Calculated properties

KAsTe2 (space group R-3m)
functional: HSE06
calculated band-gap energy: 1.27 eV

lithium chromium titanate (space group P-4m2)
functional: r²SCAN+U
calculated band-gap energy: 1.82 eV